Computed values

At the r²SCAN+rVV10 level, bis(tert-butylimido)bis(dimethylamido)molybdenum adsorbed on a full inhibitor layer of acetylacetone (enol) (bound by Hacac → C5H7O2* + ½ H2; 3.4 per nm²), less one molecule per cell, on clean TiN(100) surface (1.78 nm² cell) shows a d_min(H_molecule–Ti_surface) of 2.97 angstrom, a z-position of the precursor Mo relative to the top heavy atom of the undisturbed layer of 2.1 angstrom and a net QTAIM (Bader) charge of the adsorbed species of 0.01 e.